Calculated properties

ScNi4Zn [F-43m] / r²SCAN / plasma frequency 4.02 eV / rms Fermi velocity 3.67 ×10⁵ m/s / resistivity times mean free path 11.5 ×10⁻¹⁶ Ω m²
Y3Ga3Al [C2/m] / r²SCAN / plasma frequency 2.21 eV / rms Fermi velocity 3.29 ×10⁵ m/s / resistivity times mean free path 35.9 ×10⁻¹⁶ Ω m² / lowest plasma frequency 1.99 eV / highest plasma frequency 2.33 eV / resistivity times mean free path along best axis 32.2 ×10⁻¹⁶ Ω m²